H-capped 4H-SiC(0001), neutral Ga atom on Si's site, in-plane supercell area of 0.98 nm² / r2SCAN+rVV10 (remark: a state is metallic, and so sensitive to the k-mesh) / mean length of the Ga atom's bonds to the host (in the third atomic layer): 2.01 Å / mean length of the Ga atom's bonds to the host (in the fifth atomic layer): 2.00 Å
clean Si(001)-(2×1), neutral Ga atom on Si's site, A = 2.36 nm² per surface cell / r2SCAN+rVV10 / mean length of the Ga atom's bonds to the host (in the ninth atomic layer): 2.38 Å